ordered Ga0.25Al0.75P (P-43m, no. 215), tungsten interstitial, an ordered alloy by DFT (r2SCAN) (remark: the spin is unsure; a lower state may be missing) → unpaired electron count at charge +3 3, unpaired electron count at charge +2 2, unpaired electron count at charge +1 1, unpaired electron count at charge 0 0.0, local magnetic moment on the W atom in charge state +3, within its PAW sphere 1.97 μB, local magnetic moment on the W atom in charge state +2, within its PAW sphere 1.33 μB
ordered Ga0.75Al0.25P (P-43m, no. 215), cobalt replacing aluminum, an ordered alloy by DFT (r2SCAN) → unpaired electron count at charge +1 1, unpaired electron count at charge 0 2, unpaired electron count at charge -1 3, unpaired electron count at charge -2 2, local magnetic moment on the Co atom in charge state +1, within its PAW sphere 0.92 μB, local magnetic moment on the Co atom in charge state 0, within its PAW sphere 1.62 μB
ordered AlSb0.5As0.5 (P-4m2, no. 115), sodium replacing aluminum, an ordered alloy by r2SCAN+rVV10 → unpaired electron count at charge -1 1, unpaired electron count at charge -2 0.0